Simulation summary

Formula; Space group; Functional; Result
ZnAl; Cm, #8; GGA-PBE; formation energy 0.0 eV/atom
In4TeSe2S; P3m1, #156; PET-MAD-S 1.6+D3(BJ) (machine-learned potential); bulk modulus 29 GPa